Computed values

Crystal, System, Functional, Remark, Vertical position of As above the clean surface's outermost atoms [Å], As displacement from the ideal lattice site [Å], Distance between As and the closest Si atom [Å], Distance between As and the closest Ti atom [Å], q_Bader(As) [e], Largest host-lattice atomic displacement u_max [Å]
one arsenic atom incorporated substitutionally on the titanium sublattice 4.2 Å beneath the C49-TiSi2(021) surface terminated by silicon, b the longest axis and a the shortest, rev-vdW-DF2, the real surface would probably be partly covered by its own adatoms, -3.69, 0.68, 2.40, 2.82, -0.49, 0.27